Simulation summary

| Compound | Space group | Case | Functional | Density of states within about 0.2 eV of the Fermi level [states/eV per atom] | Spin polarisation near the Fermi level [%] | Largest spin moment on one atom [μB] |
|---|---|---|---|---|---|---|
| VMo2S4 | C2/m | +1.2% uniaxial strain along [001] | r2SCAN | 0.327 | 28.94 | 1.928 |